DFT results

1. pristine GaN(10-10), surface Ga atom (bonded to 3 N, and to O of the adsorbate; level with the adsorbate-free surface's top heavy atom) beside intact adsorbed acetic acid, adsorbate coverage of 1.01 per nm²: PBEsol ΔSCF on r2SCAN+rVV10 geometries (remark: its lab check passed, but had no case like this; at best metastable, as a reacted form is lower) ΔBE(Ga 2p3/2) vs. the substrate peak 0.30 eV
2. monoclinic P21/c phase of Hf0.5Zr0.5O2 with 12.5% substitutional W on the cation sublattice, compensated by vacancies on 6.25% of the same sublattice, zero stress, one Zr14Hf12W4O64 special quasirandom structure (SQS): r2SCAN+rVV10 effective coordination number of W 4.9, mean interatomic distance from W to its bonded neighbors 1.898 Å, effective coordination number of Hf 6.6, mean interatomic distance from Hf to its bonded neighbors 2.120 Å, effective coordination number of Zr 6.6, mean interatomic distance from Zr to its bonded neighbors 2.129 Å